{"compound": "MgO6Pb2Re", "space_group": "Fm-3m", "method": "AM05", "density of states within about 0.2 eV of the Fermi level [states/eV per atom]": 0.368}
{"compound": "TiAl2", "space_group": "Cmmm", "system": "at 1.5 GPa", "method": "PBEsol", "density of states within about 0.2 eV of the Fermi level [states/eV per atom]": 0.439}
{"compound": "B2Nb3", "space_group": "P4/mbm", "system": "uniaxial strain ∥ [110]: +1%", "method": "OFR2", "density of states within about 0.2 eV of the Fermi level [states/eV per atom]": 0.268}
{"compound": "Ba2SrRuS6", "space_group": "I4/m", "system": "at 3 GPa", "method": "PBEsol", "remark": "doubtful: the average over energy may be far from the value at the Fermi level itself, and can even change the other way", "density of states within about 0.2 eV of the Fermi level [states/eV per atom]": 0.544}